Simulation summary

Crystal  Space group  System  Theory  Remark  ΔE_sub [eV]
Al3In2Sb2As3  No. 8  substitutional Sn impurity at the Sb site (Sn_Sb) (next to 1 Al and 3 In), site fraction 1/6  SevenNet-0+D3(BJ) (machine-learned potential)  -  0.37
Sn3Si5Ge8  No. 25  substitutional Ga impurity at the Si site (Ga_Si) (site 3 of 4), site fraction 1/10  PET-OMat-S (machine-learned potential)  -  -0.17
Ga3InAs4  No. 8  substitutional Si impurity at the As site (Si_As) (site 1 of 8), site fraction 1/24  PBEsol  -  1.25
W2MoN3  P-6m2  O substituting for N (next to 6 W), under +2% of biaxial strain in the (0001) plane, 1 in 12  r²SCAN  -  -0.03
SnZn2GeO6  No. 146  substitutional Au impurity at the Zn site (Au_Zn) (3-fold site), site fraction 1/8  LDA  -  5.07
NbTaLi2O6  No. 146  substitutional Mg impurity at the Li site (Mg_Li) (site 2 of 2), site fraction 1/8  PBEsol  -  0.06
Ta3HfC4  No. 221  substitutional B impurity at the C site (B_C) (next to 2 Hf and 4 Ta), site fraction 1/16  PBE  doubtful  0.27
full-Heusler AlFe2Nb  No. 225  substitutional Mo impurity at the Nb site (Mo_Nb), site fraction 1/8  PBE  -  0.88
Al7P2As5  No. 160  substitutional Ge impurity at the As site (Ge_As) (site 4 of 5), site fraction 1/15  r²SCAN  -  2.24
LuScSi2O7  C2  Cl substituting for O (site 3 of 4), 1 in 21  PBE  doubtful: it includes the strain energy of another functional's geometry  5.03
GeC  No. 156  substitutional B impurity at the C site (B_C) (site 4 of 5), site fraction 1/20  r2SCAN+D3(BJ)-ATM  doubtful  0.91
MgGeN2  No. 166  substitutional C impurity at the N site (C_N), site fraction 1/14  PBE+D3(BJ)  doubtful: it includes the strain energy of another functional's geometry  3.76
α-Ga4GeO8  C2/m  Al substituting for Ga (6-fold site), 1 in 8  r²SCAN  -  -3.13
ReMoO6  P4mm  Ta substituting for Mo, 1 in 4  r²SCAN  -  -2.80
CuPt-ordered GaAlAs2  R3m  Ge substituting for As (next to 1 Al and 3 Ga), 1 in 14  r²SCAN  doubtful: it includes the strain energy of another functional's geometry  1.75
CuAuYLaO4  No. 187  substitutional Ag impurity at the Cu site (Ag_Cu), site fraction 1/6  PBEsol  -  0.57
Al2CuPt  No. 99  substitutional Au impurity at the Pt site (Au_Pt), site fraction 1/8  PET-OMat-S (machine-learned potential)  -  1.05
ZrO2  Pca21  S substituting for O (3-fold site), 1 in 16  PBE  doubtful: it includes the strain energy of another functional's geometry  4.57
Sn2Ge5Si  P3m1  As substituting for Sn (next to 3 Ge and 1 Si), 1 in 8  PET-OMat-S (machine-learned potential)  -  0.02
Al2PSb  R3m  Ge substituting for Sb, 1 in 7  PBEsol  -  0.39
AlSc4N5  No. 166  substitutional O impurity at the N site (O_N) (site 3 of 3), site fraction 1/20  PBE  doubtful: it includes the strain energy of another functional's geometry  -3.09
AlB2N3  No. 119  substitutional Ge impurity at the Al site (Ge_Al), site fraction 1/5  MACE-MPA-0 (machine-learned potential)  -  3.45
GaIrLi2  No. 216  substitutional Hg impurity at the Ga site (Hg_Ga), site fraction 1/8  PBEsol  -  1.42
kesterite-type SnZnCu2S4  -  substitutional Ga impurity at the Sn site (Ga_Sn), site fraction 1/4  PBE  -  -0.64